* NbNiRh₂ (space group P4/mmm, No. 123): r²SCAN unscreened Drude ħω_p 4.44 eV, unscreened plasma energy (minimum over polarisation directions) 4.04 eV, position of the lowest plasmon resonance 9.57 eV, opaque-surface solar absorptance α_sol 37 %, light transmittance τ_v of a 10 nm layer 8 %, hyperbolic bandwidth 0.00 eV